Computed values

1H-WSe<sub>2</sub> monolayer, free-standing, with one top-side Se point vacancy and one Mn atom / r2SCAN+rVV10 (remark: not checked against measurements; assumes that the spin changes freely) / barrier to pass through the sheet from where it lands (from above): 3.63 eV / barrier to pass through the sheet from where it lands (from below): 1.38 eV
lone titanium (Ti) atom on free-standing pristine graphene, lattice stretched 6% in both in-plane directions / r2SCAN+rVV10 (remark: not checked against measurements) / barrier to pass through the sheet from where it lands: 4.39 eV
single Ru adatom on free-standing pristine monolayer h-BN under 2% biaxial tensile strain / RPBE on r2SCAN+rVV10 geometries (remark: not checked against measurements) / barrier to pass through the sheet from where it lands: 5.09 eV
one Al atom on a free-standing 1H-WSe<sub>2</sub> monolayer with a top-bottom Se vacancy pair at the closest possible separation / r2SCAN+rVV10 (remark: not checked against measurements; assumes that the spin changes freely) / barrier to pass through the sheet from where it lands: 1.93 eV
single Re atom on freestanding graphene with a V3 defect / r2SCAN+rVV10 (remark: not checked against measurements; leaving the opening costs more) / barrier to pass through the sheet from where it lands: 0.25 eV
one Sn atom on free-standing monolayer h-BN with a single B vacancy whose 3 rim atoms are replaced by O / HSE06+rVV10 on r2SCAN+rVV10 geometries (remark: not checked against measurements; assumes that the spin changes freely) / barrier to pass through the sheet from where it lands: 4.94 eV
one Cs atom on free-standing monolayer 1H-WS2 with two S vacancies, one in each face and as close as they can be / RPBE on r2SCAN+rVV10 geometries (remark: not checked against measurements) / barrier to pass through the sheet from where it lands: 11.20 eV
one Mn atom on free-standing graphene with a trivacancy / r2SCAN+rVV10 (remark: not checked against measurements; the atom falls into the opening, which then holds it; leaving the opening costs more) / barrier to pass through the sheet from where it lands: 0.00 eV
lone platinum (Pt) atom on free-standing pristine graphene, lattice stretched 4% in both in-plane directions / r2SCAN+rVV10 (remark: not checked against measurements) / barrier to pass through the sheet from where it lands: 6.52 eV
one nickel atom on free-standing monolayer 1H-MoS<sub>2</sub> with oxygen in place of one sulfur of the upper face / HSE06+rVV10 on r2SCAN+rVV10 geometries (remark: not checked against measurements) / barrier to pass through the sheet from where it lands (from above): 3.63 eV / barrier to pass through the sheet from where it lands (from below): 4.13 eV
single Ag atom on a freestanding h-BN sheet, one layer thick, with one B atom removed / HSE06+rVV10 on r2SCAN+rVV10 geometries (remark: not checked against measurements; assumes that the spin changes freely; leaving the opening costs more) / barrier to pass through the sheet from where it lands: 1.39 eV
single Au adatom on free-standing pristine monolayer h-BN under 6% biaxial tensile strain / HSE06+rVV10 on r2SCAN+rVV10 geometries (remark: not checked against measurements) / barrier to pass through the sheet from where it lands: 5.65 eV
one Ti atom on a free-standing pristine PtSe<sub>2</sub> monolayer with the octahedral 1T structure / rev-vdW-DF2 on r2SCAN+rVV10 geometries (remark: not checked against measurements; may not be converged; a trap on the path costs more to leave) / barrier to pass through the sheet from where it lands: 0.11 eV
one Au atom on a free-standing 1H-MoS<sub>2</sub> monolayer with a top-bottom S vacancy pair at the closest possible separation / rev-vdW-DF2 on r2SCAN+rVV10 geometries (remark: not checked against measurements) / barrier to pass through the sheet from where it lands: 3.37 eV
one Mn atom on a free-standing InSe monolayer missing one Se atom from its upper face / rev-vdW-DF2 on r2SCAN+rVV10 geometries (remark: not checked against measurements; a trap on the path costs more to leave; from below, a trap on the path costs more to leave; leaving the opening costs more) / barrier to pass through the sheet from where it lands (from above): 0.65 eV
one Ir adatom on free-standing monolayer 1H-MoS<sub>2</sub> with a 21.8° pentagon/heptagon tilt grain boundary (S-S bonded) / rev-vdW-DF2 on r2SCAN+rVV10 geometries (remark: not checked against measurements; the path didn't fully converge; a trap on the path costs more to leave; assumes that the spin changes freely; leaving the opening costs more) / barrier to pass through the sheet from where it lands: 0.68 eV
one Rh atom on free-standing monolayer GaSe with one Se vacancy in the upper face / RPBE on r2SCAN+rVV10 geometries (remark: not checked against measurements; from below, a trap on the path costs more to leave; leaving the opening costs more) / barrier to pass through the sheet from where it lands (from above): 1.99 eV / barrier to pass through the sheet from where it lands (from below): 0.19 eV
one Pt atom on free-standing pristine monolayer h-BN, at 2% biaxial tension / rev-vdW-DF2 on r2SCAN+rVV10 geometries (remark: not checked against measurements) / barrier to pass through the sheet from where it lands: 5.67 eV
Zr adatom on freestanding O-doped divacancy graphene with 4 O atoms substituted at the vacancy edge / HSE06+rVV10 on r2SCAN+rVV10 geometries (remark: not checked against measurements; leaving the opening costs more) / barrier to pass through the sheet from where it lands: 1.50 eV
1H-WSe<sub>2</sub> monolayer, free-standing, with one top-side Se point vacancy and one Cu atom / HSE06+rVV10 on r2SCAN+rVV10 geometries (remark: not checked against measurements; the path crosses beside the opening) / barrier to pass through the sheet from where it lands (from above): 3.99 eV / barrier to pass through the sheet from where it lands (from below): 2.36 eV
single Mo atom on a freestanding h-BN sheet, one layer thick, with one B atom removed / r2SCAN+rVV10 (remark: not checked against measurements; leaving the opening costs more) / barrier to pass through the sheet from where it lands: 2.22 eV
1H-MoS<sub>2</sub> monolayer, free-standing, with one top-side S point vacancy and one Al atom / rev-vdW-DF2 on r2SCAN+rVV10 geometries (remark: not checked against measurements; assumes that the spin changes freely) / barrier to pass through the sheet from where it lands (from above): 4.17 eV / barrier to pass through the sheet from where it lands (from below): 3.83 eV
isolated Pd atom on suspended pristine single-layer h-BN / HSE06+rVV10 on r2SCAN+rVV10 geometries (remark: not checked against measurements) / barrier to pass through the sheet from where it lands: 7.57 eV
one Mg adatom on free-standing monolayer h-BN with a tetravacancy (one N and its three neighbours removed) whose 6 rim atoms each hold one H / HSE06+rVV10 on r2SCAN+rVV10 geometries (remark: not checked against measurements) / barrier to pass through the sheet from where it lands: 1.91 eV